Simulation summary

compound, case, method, remark, "substitution energy (I taken from gaseous HI minus ½ H2, Mo returned to solid Mo) [eV]", "segregation energy (from the like site 4.6 Å deep, negative if this site is favored) [eV]"
single I-for-Mo substitution 2.3 Å deep in the Mo/Si-terminated (110) slab of tetragonal MoSi2, structural relaxation displaces iodine from the site, BEEF-vdW on rescaled rev-vdW-DF2 geometries, "the same calculation in rev-vdW-DF2 missed its lab check on pure metals; a host atom moved far off its site; metastable, as a structure with a displaced host atom lies over 1 eV lower", 6.14, -2.15